Calculated properties

HISS gives Ir5Mo4V (No. 123) a theoretical band gap of 0.00 eV.

HSE06 gives CaO8P2Sn (No. 12) a median of the energy distribution of optical transitions of 13.71 eV.

PBEsol predicts that the neutral Vac_P defect (site 3 of 4) in Ga6InP7 (No. 1) (calculated in a cell of 28 atoms) (remark: doubtful: the moment doesn't fit the electron count, so bands are partly filled on this k-mesh) has a total magnetic moment per cell of 0.667 μB and a largest atomic spin magnetic moment of 0.104 μB.

PBEsol predicts that the neutral C_i defect in Au3Ni (No. 123) (supercell of 32 atoms, under gold-rich conditions) has a formation enthalpy of 1.34 eV.

r²SCAN gives Sr2As5P (Cm) a theoretical band gap of 0.00 eV.

HISS predicts that the CeCu2Si2 (100) surface (No. 139) (8.1-Å-thick slab) (remark: doubtful: the average over energy may be far from the value at the Fermi level itself, and can even change the other way) has a mean density of states in a window of roughly ±0.2 eV centred on EF of 0.522 states/eV per atom.

PBEsol predicts that Al5Y4Zn (No. 38) has a volume of 21.6 Å^3/atom.

PET-OMat-S (machine-learned potential) predicts that Sc2RuZn4 (P4/nmm) has a lowest ω_opt(Γ) (< 0 if imaginary) of 73.28 cm⁻¹.

r²SCAN predicts that the AsDyORu (100) surface (No. 129) (4.0-Å-thick slab) has a net magnetic moment μ of 1.25 Bohr magnetons per atom.

SevenNet-0 (machine-learned potential) predicts that Ru3Sb2Ti2 (No. 160) has an arithmetic mean of the Voigt and Reuss shear moduli of 27.86 GPa, a polycrystalline Young's modulus (Hill) of 79.07 GPa, a single-crystal elastic constant C11 of 218.3 GPa, a single-crystal elastic constant C12 of 153.1 GPa, a single-crystal elastic constant C13 of 136.3 GPa and a single-crystal elastic constant C33 of 186.4 GPa.

OFR2 predicts that NbPd5Al (P4/mmm) has a mean density of states in a window of roughly ±0.4 eV centred on EF of 0.485 states/eV per atom.

r²SCAN predicts that the Fe_Cu defect (site 2 of 2) in BaCuSr (No. 1) (substituted fraction x = 1/12) (remark: doubtful: the moment doesn't fit the electron count, so bands are partly filled on this k-mesh) has a total magnetic moment per cell of 3.724 μB and a largest atomic spin magnetic moment of 2.905 μB.

r²SCAN predicts that W substituting for Al in Ti2AlC MAX phase (P63/mmc) (1 in 8) has a substitution energy E_sub of 2.61 eV.

HSE06 gives Cu2In2NiRhZr2 (No. 115) a mean density of states in a window of roughly ±0.4 eV centred on EF of 0.448 states/eV per atom.

BEEF-vdW gives the neutral Ni_Al defect (next to 6 Al, 6 Ni and 2 Rh) in Al6CuNi4Rh (No. 38) (calculated in a cell of 24 atoms) a mean density of states in a window of roughly ±0.4 eV centred on EF of 0.457 states/eV per atom.

r²SCAN gives CaGe2Rh2 (No. 129) a volume of 17.8 Å^3/atom.

GAM gives the AuV2 (001) surface (No. 12) (5.9-Å-thick slab) a theoretical band gap of 0.00 eV.

MACE-MPA-0 (machine-learned potential) predicts that the CeO6Ti2 (11-20) surface (No. 162) (10.1-Å-thick slab) has a surface energy per unit area of 0.77 J m⁻².

LDA gives the AlGa3InP5 (010) surface (No. 8) (5.9-Å-thick slab) a valence band maximum below the vacuum level of 5.64 eV.

MGGAC predicts that CuHf2Bi3 (P-4m2) has a mean density of states in a window of roughly ±0.4 eV centred on EF of 0.520 states/eV per atom.

HSE06 gives Pt substituting for Pd (6-fold site) in Pd7ZnAs2Te2 (C2/m) (1 in 28) a mean density of states in a window of roughly ±0.4 eV centred on EF of 0.322 states/eV per atom.

PBEsol predicts that CaPSY (No. 160) has an arithmetic mean of the Voigt and Reuss shear moduli of 49.19 GPa, a polycrystalline Young's modulus (Hill) of 119.9 GPa, a single-crystal elastic constant C11 of 137.0 GPa, a single-crystal elastic constant C12 of 36.01 GPa, a single-crystal elastic constant C13 of 43.24 GPa and a single-crystal elastic constant C33 of 120.2 GPa.

HSE06 predicts that MoSeTe (No. 44) has a theoretical band gap of 1.21 eV.

r²SCAN+rVV10 gives the Al2GaInP4 (100) surface (No. 121) (8.4-Å-thick slab) a valence band maximum below the vacuum level of 5.59 eV.

SCAN+rVV10 gives Zr9Si15Ge2C22 (Cm) (far pair) a theoretical HOMO-LUMO gap of 0.000 eV.

WC predicts that the Ba2Sr7 (10-11) surface (No. 164) (10.5-Å-thick slab) (remark: doubtful: it includes the strain energy of another functional's geometry) has a surface energy per unit area of 0.66 J m⁻².

HSE06 gives the neutral Si_Mn defect (site 2 of 2) in MnNa2Se4Si (No. 81) (calculated in a cell of 32 atoms) a theoretical max. energy gap near EF of 1.785 eV, a theoretical HOMO-LUMO gap of 1.785 eV, a total magnetic moment per cell of 5 μB and a largest atomic spin magnetic moment of 4.466 μB.

HSE12+SOC predicts that the (010) surface of Pb3SnSSe3 (Cm) (6.4 Å film) has a valence band maximum below the vacuum level of 4.89 eV.

r²SCAN+SOC predicts that Ti substituting for Y in LaYRu2Zn (Cm) (1 in 6) (remark: doubtful: it includes the strain energy of another functional's geometry) has a substitution energy E_sub of 0.82 eV.

PBEsol predicts that the BaLaTe2 (11-20) surface (No. 166) (9.3-Å-thick slab) has a theoretical band gap of 0.00 eV.

SCAN+rVV10 predicts that the (10-10) surface of Ca3Ag3AsSb2 (P-62m) (19.0 Å film) has a theoretical band gap of 0.00 eV.

LDA gives the AlAu2Ca (100) surface (No. 62) (11.2-Å-thick slab) a mean density of states in a window of roughly ±0.2 eV centred on EF of 0.480 states/eV per atom.